When SrCa7Ni4 (space group P1) (+4.5% biaxial strain in the (100) plane, other dimensions held) is calculated with r²SCAN, the mean nearest-neighbour (NN) spacing is 2.714 Å, the shortest bond length from Ni to its first coordination sphere is 2.300 Å and the distance from Ni to its farthest first-shell neighbor is 2.328 Å.
When BaCuSeF (space group P4/nmm) is calculated with HSE06, the mean nearest-neighbour (NN) spacing is 2.582 Å and the average nearest-neighbor distance at the 4-coordinate Ba site is 2.626 Å.
We ran HSE06 on K2ZrTiO6 (space group Cm) ([100] axis strained by +1.6%, remaining dimensions unchanged) and found that its mean nearest-neighbour (NN) spacing is 1.967 Å, its shortest bond length from O to its first coordination sphere is 1.439 Å and its distance from O to its farthest first-shell neighbor is 2.133 Å.
We ran PBEsol on FeTlAl (space group I4mm) (lattice parameters set to FeGeAl values) and found that its mean nearest-neighbour (NN) spacing is 2.489 Å and its average nearest-neighbor distance at the 10-coordinate Tl site is 2.604 Å.